calcite-type iron(III) borate | HSE06 | calculated largest gap near EF 3.692 eV | calculated energy separation between the highest filled and lowest empty states 3.692 eV | maximum atom-resolved spin moment 4.093 Bohr magnetons; vs expt.: ordered moment = 4.7 μB (for Fe, 77 K)